Computed values

formula; case; theory; remark; initial-state In 1s binding-energy shift (relative to its element's mean in the defect-free film) [eV]; initial-state In 1s binding-energy shift (relative to the same atom without the defect) [eV]
amorphous-phase InGaZnO4; "In atom (bonded to 5 O; to 6 O without the defect; 2.34 Å from the defect) at an O vacancy (charge 0; the missing O was bonded to 1 In, 1 Ga and 2 Zn; nearest metals Ga at 1.5 Å, Zn at 1.7 Å, In at 2.3 Å, Zn at 2.6 Å and Zn at 3.3 Å)"; r²SCAN; "not checked against measurements; a learned potential made the glass; with the core hole its sign may differ"; 0.16; 0.37